Calculations on the complex formed by substitutional boron on the aluminum site and substitutional hafnium on the aluminum site in wurtzite aluminum nitride (charge -1, atom: Hf with 4 N at 2.02 to 2.16 Å and 1 B at 2.35 Å, part of the defect) with PBEsol ΔSCF on r2SCAN geometries (remark: such values missed their lab check, which had only other elements; the ground state's spin is unsure; the frozen core may make Hf's shifts 10 to 20% too large) yield a Hf 4f core-level shift with respect to Hf_Al in the +1 charge state of -1.74 eV.
Calculations on a Hf atom (bonded to 4 O at 2.02 to 2.18 Å and 1 C at 2.34 Å; 1.8 Å from the defect's centre; 2.4 Å into the monoclinic HfO2(001) from the electrode's outer plane) at an O vacancy (2.1 Å into the monoclinic HfO2(001) from the electrode's outer plane) in a stack of monoclinic HfO2(001) between TaC(001) electrodes with LAK ΔSCF on r2SCAN geometries (remark: atoms' shifts narrowly missed their lab check; one small model of the interface; the stack has a lower, rebuilt form; atoms move off their sites; without the defect, a final state screened by an electron from the metal, up to 1 eV under the poorly screened one; the frozen core made Hf's shifts 21% too large in test molecules) yield a ΔE_B(Hf 4f) relative to the same atom in the defect-free system of -0.30 eV.